We ran r2SCAN meta-GGA on Zr₃Nb₂Ge₃B [P6₃/mcm] and found that its heat of formation is -0.86 eV/atom.
When LuYF₆ [P1̄] is calculated with HSE06 hybrid DFT, the calculated bandgap is 10.48 eV.
We ran HSE06 hybrid DFT on LiNbN₂ [R3̄m] and found that its calculated E_g (direct) is 2.28 eV.
When CdHfO₃ [R3̄] is calculated with HSE06 hybrid DFT, the calculated E_g (direct) is 4.73 eV, the D_calc is 8.54 g/cm³ and the E_compound − E_competing phases is 9 meV/atom.